We ran r2SCAN ΔSCF on r2SCAN+rVV10 geometries on a surface Ru atom (bonded to 9 Ru, and to Cl and Mo of the adsorbate; 0.1 Å above the adsorbate-free surface's top heavy atom; one of 2 alike) beside the adsorbed product of the step MoCl3* → MoCl2* + Cl* (earlier: MoCl5 dissociates at its bond to Cl, then the fragment gives Cl to the face) on adsorbate-free Ru(0001) (adsorption density 0.99 nm⁻²) (remark: its lab check passed, but had no case like this; the product may have lower forms) and found that its BE(Ru 3d5/2) relative to the Fermi edge with single-line experimental calibration is 279.68 eV, its Ru 3d5/2 binding energy shift relative to the substrate peak is -0.32 eV, its initial-state contribution to the Ru 3d5/2 core-level shift relative to the substrate peak is -0.25 eV and its final-state (screening) contribution to the Ru 3d5/2 binding energy shift from the substrate line is -0.07 eV.
We ran PBEsol on the Σ11 (554)/(-1-18)[1-10] asymmetric tilt grain boundary in bcc Ta (remark: not checked against measurements; may depend on the cell's size) and found that its work of separation, W_sep is 4.40 J/m^2.
We ran ωB97M-V/C-PCM//B3LYP-D4 on Si nitride Si-N bond cleavage by H3PO4 + H3O⁺ (SiF3-N(SiH3)2 cluster, water as solvent) (associative mechanism, 3 additional explicit waters, preformed etchant complex at 1 mol/L) (remark: this method missed its lab check) and found that its free energy of the product complex with respect to the isolated reactants at 25 °C is 5.2 kJ/mol.
When molybdenum at the Σ5 (310)[001] symmetric tilt grain boundary in fcc copper (Γ = 1/0.81 atoms/nm²) is calculated with PBEsol (remark: only its sign in r2SCAN was checked against measurements), the Rice-Wang ΔW_sep per solute, most favorable free-surface site on either side of the fracture (< 0 embrittling) is 0.40 eV.
When the gas-phase reaction Te(NEt2)2 + H2O → Te(NEt2)(OH) + HNEt2 is calculated with CCSD(T)//PBE0-D3(BJ) (remark: not checked against measurements; the barrier from the reactants' complex may be much higher), the enthalpy of activation at 298 K (one step, relative to separated reactants) is 36.1 kJ/mol.
When the reaction MoCp2H2 → C10H11Mo* + H* (by C-H scission; MoCp2H2 = bis(cyclopentadienyl)dihydridomolybdenum) at a full inhibitor layer of aniline (bound by aniline → C6H6N* + ½ H2; 2.6 per nm²) on clean molybdenum (110) surface (A = 1.54 nm², P = 10 Pa) is calculated with transition-state theory on optB88-vdW//r2SCAN+rVV10 (remark: not checked against measurements; an upper limit; from a constrained structure, not a true saddle; the final products' energy is unknown; the true top may be higher; with estimated vibrations), the common logarithm of the net per-site reaction rate in s⁻¹ at 150 °C, competition from other reactions ignored is -16.9, the common logarithm of the net per-site reaction rate in s⁻¹ at 250 °C, competition from other reactions ignored is -13.9 and the common logarithm of the net per-site reaction rate in s⁻¹ at 350 °C, competition from other reactions ignored is -11.8.
When an O atom (bonded to 3 In and 1 Zn at 2.17 to 2.38 Å) in amorphous In-Ga-Zn-O (In:Ga:Zn = 5:1:3) (quenched, defect-free, sample ID 1) is calculated with r2SCAN with semicore states (remark: such values missed their lab check; a learned potential made the glass), the C_Q (e²qQ/h) of ¹⁷O is -2.52 MHz.
When the gas-phase reaction Pt(MeCp)(CH3)3 → Pt(CH3)2 + cyclo[C(CH3)CHCH(CH3)CHCH] is calculated with optB88-vdW//PBE0-D3(BJ) (remark: the same calculation in ωB97M-V missed its lab check on main-group barriers), the activation enthalpy at 298 K (one step) is 179.5 kJ/mol.